formula, symmetry, functional, remark, formation energy [eV per atom]
rhombohedral Fe2NiB3, R32, r2SCAN, "doubtful: a missing or small moment may come from starting with too little spin, or none", 0.11
monoclinic NbMo2Mn6Si3, C2/m, SevenNet-l3i5 (machine-learned potential), -, -0.27
tetragonal PtPdZnGa, P4mm, r2SCAN, -, -0.59
monoclinic ordered Ga0.4Al0.6Sb, Cm, SCAN+rVV10, doubtful: it includes the strain energy of another functional's geometry, -0.16
tetragonal Ba2Ag4Sn3P, P-4m2, r2SCAN, -, -0.37
orthorhombic TaWIrPt5, Amm2, RPA@r2SCAN, -, -0.47
tetragonal Ti8AgPdZn2, I4/mmm, r2SCAN, -, -0.22
tetragonal Rh2CoIn, I4/mmm, RPA@PBEsol, doubtful: it includes the strain energy of another functional's geometry, -0.14
tetragonal Ir2SnB2, I4/mmm, PBEsol, -, -0.11
trigonal NaPtO6I, P312, MACE-MPA-0 (machine-learned potential), -, -0.87
tetragonal Sc2OsAu, P4/mmm, LDA, -, -0.72
triclinic C8H9IN2O3, P-1, LDA, doubtful: it includes the strain energy of another functional's geometry, -0.47
orthorhombic Ba2PdGa3, Fmmm, PET-OMat-S (machine-learned potential), -, -0.52
Ta3C4, Immm, r2SCAN, doubtful: the cell's symmetry or starting geometry may have kept it from a lower structure, 0.29
TlSe-type In0.5Ga0.5Se, -, BEEF-vdW, -, -0.53
orthorhombic Sc2S2Te, Immm, PET-MAD-S 1.6 (machine-learned potential), -, -1.96
RuWO4, I41md, r2SCAN, -, -1.79
tetragonal Sr2ZnAg4Ga3, P-4m2, PBEsol, -, -0.30
monoclinic Cd6S2SeTe3, Cm, MS2, -, -0.48
rhombohedral Au2NiSn, R3m, PBEsol, -, 0.00
IrCr2BiO8, Cmmm, PBEsol, -, -1.42
cubic Ba2ZrPdO6, Fm-3m, LDA, -, -2.75
tetragonal Rb2CuBr7, I4/mmm, MS-PBEl, doubtful: it includes the strain energy of another functional's geometry, -0.84
orthorhombic Zr2Nb4FeAs2, Amm2, PBEsol, -, -0.47